DFT results

Task: estimate the DFT (PBE) result for the (010) surface plane of ordered GeS₀.₅Te₀.₅ (Cm) (8.1 Å thick).
Answer: computed bandgap energy 0.94 eV

Q: What does HSEsol give for BiCuSeO (P4/nmm)?
A: The computed bandgap energy is 1.02 eV.
Measurements on it find a band gap of 0.8 eV (ZrSiCuAs type, approximate).